DFT results

PBEsol predicts that a (10-10) film of Ti (about 13 Å thick, with Ta for the outermost Ti) has a density of states within about 0.2 eV of the Fermi level of 1.435 states/eV per atom.
PBEsol predicts that a TiNbO₄(100) slab [I4̄m2, no. 119] (5.9 Å thick film) has a density of states within about 0.2 eV of the Fermi level of 0.345 states/eV per atom, a spin polarisation near the Fermi level of 24.28 % and a largest spin moment on one atom of 0.390 μB.
PBE predicts that a lithium iron arsenide(100) slab [P4/nmm, no. 129] (7.5 Å thick film) (remark: doubtful) has a density of states within about 0.2 eV of the Fermi level of 1.129 states/eV per atom.
PW91 gives the (0001) surface of TiC [P63/mmc] (17.2 Å film) a density of states within about 0.2 eV of the Fermi level of 0.149 states/eV per atom.
PBE predicts that a (111)-oriented film of PtSn₂ (slab thickness of about 11 Å) has a density of states within about 0.2 eV of the Fermi level of 0.408 states/eV per atom.
rev-vdW-DF2 predicts that the (100) surface of Hf2Ta3 [C2/m] (13.8 Å film) has a density of states within about 0.2 eV of the Fermi level of 1.262 states/eV per atom.
PBE gives a (11-20) film of CoNiGeSi3 (about 8 Å thick) a density of states within about 0.2 eV of the Fermi level of 0.438 states/eV per atom.
revPBE predicts that a fcc cobalt(001) slab (5.3 Å thick film) has a density of states within about 0.2 eV of the Fermi level of 1.486 states/eV per atom, a spin polarisation near the Fermi level of -78.80 % and a largest spin moment on one atom of 1.886 μB.
PBEsol gives a (0001)-oriented film of tungsten disilicide (ca. 9 Å thick, outermost silicon exchanged for copper) a density of states within about 0.2 eV of the Fermi level of 0.695 states/eV per atom.
PBE gives CoNiSbI [P3m1, no. 156] a density of states within about 0.2 eV of the Fermi level of 0.775 states/eV per atom.
PBE predicts that a (110) film of RuNiSi2 (about 8 Å thick, with Ir for the outermost Ru) has a density of states within about 0.2 eV of the Fermi level of 0.482 states/eV per atom.
PBEsol predicts that a (010)-oriented film of TiVS₂ (roughly 12 angstroms thick, using the ordered phase's crystallographic axes, outermost titanium atoms replaced by hafnium) has a density of states within about 0.2 eV of the Fermi level of 0.674 states/eV per atom.
PBE gives a Co₂NiSi₆(101̄0) slab [P3̄m1, no. 164] (9.9 Å thick film) (remark: doubtful) a density of states within about 0.2 eV of the Fermi level of 0.394 states/eV per atom.
PBEsol gives CuTiO₂ [R3̄m, no. 166] a density of states within about 0.2 eV of the Fermi level of 0.555 states/eV per atom and a mean Fermi velocity of 3.079 10⁵ m/s.
optB88-vdW predicts that Ta₂NbN₃ [P6̄2m, no. 189] has a density of states within about 0.2 eV of the Fermi level of 0.128 states/eV per atom.
PBE predicts that a CaGeSi(112̄0) slab [R3m, no. 160] (5.9 Å thick film) has a density of states within about 0.2 eV of the Fermi level of 0.758 states/eV per atom.
LDA predicts that AgInSn [P3m1, no. 156] has a density of states within about 0.2 eV of the Fermi level of 0.391 states/eV per atom and a mean Fermi velocity of 10.26 10⁵ m/s.
PBE predicts that a titanium monosilicide(010) slab [Cmmm, no. 65] (6.3 Å thick film) has a density of states within about 0.2 eV of the Fermi level of 0.748 states/eV per atom.
PBEsol gives a MnFeCo₂(010) slab [Imm2, no. 44] (6.0 Å thick film) (remark: doubtful) a density of states within about 0.2 eV of the Fermi level of 1.046 states/eV per atom.
PBE predicts that TiNbC₂ [R3̄m, no. 166] has a density of states within about 0.2 eV of the Fermi level of 0.311 states/eV per atom and a mean Fermi velocity of 6.191 10⁵ m/s.
PBEsol predicts that a PdAuSn₈(010) slab [C222, no. 21] (5.9 Å thick film) (remark: doubtful) has a density of states within about 0.2 eV of the Fermi level of 0.181 states/eV per atom.
LDA gives CuSnO₂ [P4mm, no. 99] a density of states within about 0.2 eV of the Fermi level of 0.391 states/eV per atom and a mean Fermi velocity of 3.623 10⁵ m/s.
rVV10 predicts that a (101)-oriented film of CaCo₂As₂ (around 11 Å in thickness, indices relative to the ordered structure's axes) has a density of states within about 0.2 eV of the Fermi level of 0.677 states/eV per atom, a spin polarisation near the Fermi level of 12.70 % and a largest spin moment on one atom of 0.241 μB.
PBE predicts that an Ir₂ZnSi₂(0001) slab [P3̄m1, no. 164] (11.0 Å thick film) has a density of states within about 0.2 eV of the Fermi level of 0.304 states/eV per atom.